Simulation summary

Calculations on Zr2Ga (I4/mcm, no. 140) with DFT (LDA) yield a DOS within ~0.4 eV of E_F of 1.106 states/eV per atom.
Calculations on As_Al (next to 9 Al and 3 Mo) in MoAl5 (R-3c, no. 167) (1 in 40) with hybrid DFT (HSE06) yield a DOS within ~0.4 eV of E_F of 0.229 states/eV per atom.
Calculations on neutral Co_Au in Sc5Co2Au (Fmmm, no. 69) (32-atom cell) with GAM yield a DOS within ~0.4 eV of E_F of 1.119 states/eV per atom.
With WC, we obtain for NiCu2AgAl (Pm, no. 6) a DOS within ~0.4 eV of E_F of 0.634 states/eV per atom, a near-E_F spin polarization of -14.75 %, a max. atomic spin moment m_s of 0.210 μ_B and a mixing enthalpy with respect to R3m NiCu3Al and R3m NiAg3Al of 48.83 meV per atom.
With WC, we obtain for CaCr2B6 (Immm) a DOS within ~0.4 eV of E_F of 0.430 states/eV per atom.
With rev-vdW-DF2, we obtain for TiW3 (Fm-3m, no. 225) a DOS within ~0.4 eV of E_F of 0.821 states/eV per atom.
With rev-vdW-DF2, we obtain for a neutral Pd-on-La antisite (8-fold site) in La2PdGe2 (C2/m) (30-atom cell) a DOS within ~0.4 eV of E_F of 0.599 states/eV per atom.
With MGGAC, we obtain for neutral V_N (next to 3 Cr and 3 W) in W2MoCrN4 (P-6m2, no. 187) (32-atom cell) a DOS within ~0.4 eV of E_F of 0.444 states/eV per atom.
Calculations on Ga_In in PdCu4In (F-43m, no. 216) (1 in 4) with r²SCAN+SOC yield a DOS within ~0.4 eV of E_F of 0.352 states/eV per atom.
Calculations on W_Nb in Nb2CuC MAX phase (1 in 16) with DFT (r2SCAN) yield a DOS within ~0.4 eV of E_F of 0.603 states/eV per atom.
With DFT (r2SCAN), we obtain for neutral V_Ge in Nb5Ge (Cmmm, no. 65) (24-atom cell) a DOS within ~0.4 eV of E_F of 0.842 states/eV per atom.
With DFT (LDA), we obtain for Ta_Ge in A15 Nb3Ge (1 in 8) a DOS within ~0.4 eV of E_F of 0.977 states/eV per atom.